{"compound": "gaseous GeCl2(NH2)", "system": "name: amidodichlorogermanium", "method": "ωB97M-V//ωB97X-D3(BJ)", "Cl 3p share of the extra electron's orbital in the relaxed anion [%]": 31, "Ge 4p share of the extra electron's orbital in the relaxed anion [%]": 28, "Ge 4s share of the extra electron's orbital in the relaxed anion [%]": 27, "N 2p share of the extra electron's orbital in the relaxed anion [%]": 7, "root-mean-square radius of the extra electron's orbital in the relaxed anion [Å]": 2.0}
{"compound": "gaseous AuCl2", "system": "name: gold dichloride", "method": "ωB97M-V//ωB97X-D3(BJ)", "Cl 3p share of the extra electron's orbital in the relaxed anion [%]": 58, "Au 5d share of the extra electron's orbital in the relaxed anion [%]": 42, "root-mean-square radius of the extra electron's orbital in the relaxed anion [Å]": 2.1}
{"compound": "gaseous SiCl3(NCO)", "system": "name: trichloro(isocyanato)silane", "method": "ωB97M-V//ωB97X-D3(BJ)", "Cl 3p share of the extra electron's orbital in the relaxed anion [%]": 38, "Si 3s share of the extra electron's orbital in the relaxed anion [%]": 29, "Si 3p share of the extra electron's orbital in the relaxed anion [%]": 24, "share of the extra electron's orbital in the relaxed anion that lies outside the free atoms' occupied shells [%]": 5, "root-mean-square radius of the extra electron's orbital in the relaxed anion [Å]": 2.1}
{"compound": "gaseous GeCl2(OEt)", "system": "name: dichloro(ethoxo)germanium", "method": "ωB97M-V//ωB97X-D3(BJ)", "Cl 3p share of the extra electron's orbital in the relaxed anion [%]": 36, "Ge 4s share of the extra electron's orbital in the relaxed anion [%]": 28, "Ge 4p share of the extra electron's orbital in the relaxed anion [%]": 26, "O 2p share of the extra electron's orbital in the relaxed anion [%]": 4, "root-mean-square radius of the extra electron's orbital in the relaxed anion [Å]": 2.1}